Q: What does hybrid DFT (HSE06) give for C_Si–Ge_Si in α-quartz silica (charge -1, spin 1/2, about C1 symmetry, nucleus: O with 1 C at 1.40 Å and 1 Si at 1.62 Å, 4.07 Å from the atom with the most spin) (remark: this charge is never the stable one)?
A: The isotropic part of the ¹⁷O hyperfine tensor is -16.0 MHz, the A_dip(¹⁷O) (A∥ = A_iso + 2A_dip) is -3.10 MHz, the electric quadrupole interaction constant eQV_zz/h of O-17 is -9.72 MHz, the η_Q is 0.38, the Voronoi atomic spin population ρ is 0.018 electrons and the integrated s spin density inside the atomic PAW sphere is 0.002 electrons.